Task: estimate the r2SCAN+rVV10 result for a 4-atom Mo cluster on bare IrO2(110) (lowest heaped or upright form) (remark: may include a change of the surface itself; the thin slab distorts).
Answer: shortest Mo-Mo distance in the cluster 2.28 Å, distance to the nearest surface O atom 1.95 Å, cluster charge by Bader (QTAIM) partitioning 3.29 e, net Hirshfeld spin moment of the cluster 0.9 Bohr magnetons and E_adh (vs. isolated cluster at its as-adsorbed geometry, positive if bound) 14.87 eV